DFT results

r2SCAN+rVV10 shifted to the HSE06 gap run on ZrSnTe3 (Pnma) finished: refractive index at long wavelengths = 3.78, electronic permittivity = 14.3, refractive index at 589 nm = 3.89, birefringence at long wavelengths = 0.434, birefringence at 589 nm = 1.074, onset of direct absorption at 1 per μm = 0.67 eV
r2SCAN shifted to the HSE06 gap run on SrCa2SnH2 (Cmcm) finished: refractive index at 589 nm (along a) = 3.74, refractive index at 589 nm (along b) = 3.71, refractive index at 589 nm (along c) = 3.82
r²SCAN run on CaMgPtGa (No. 38) finished: reflectance (450 nm) = 51 %, reflectance (550 nm) = 49 %, reflectance (633 nm) = 58 %, reflectance (650 nm) = 59 %
r2SCAN+rVV10 run on BaAgSe2 (No. 129) finished: wavelength (dip in reflectance) = 570 nm, reflectance (dip in reflectance) = 11 %
r2SCAN+rVV10 run on α-Zr(HPO4)2·H2O finished: electrons per atom (filled shells, O 2p) = 5.0, band centre from the valence band top (filled shells, O 2p) = -2.71 eV
r²SCAN run on Ca3CoN3 (No. 63) finished: electrons per atom (filled shells, Co 3d) = 7.3, band centre from the valence band top (filled shells, Co 3d) = -3.06 eV, electrons per atom (filled shells, N 2p) = 4.6, band centre from the valence band top (filled shells, N 2p) = -2.89 eV
r²SCAN run on Ti4VIr3 (No. 47) finished: permittivity at 633 nm (ε1) = 2.6, permittivity at 633 nm (ε2) = 33
r2SCAN shifted to the HSE06 gap run on Cs3Sr2CaF9 (No. 164) finished: onset of direct absorption at 1 per μm = 8.72 eV, calculated onset above band gap = 0.06 eV, onset of direct absorption at 10 per μm = 9.62 eV, direct absorption at 589 nm = 0.00 per μm, efficiency of an ideal solar cell 0.5 μm thick by direct absorption = 0.0 %